| Formula | Space group | Functional | Formation energy from the elements [eV/atom] |
|---|---|---|---|
| SiH3Br | No. 36 | rVV10 | -0.30 |
| HgAg2Pd4 | No. 71 | r²SCAN | -0.12 |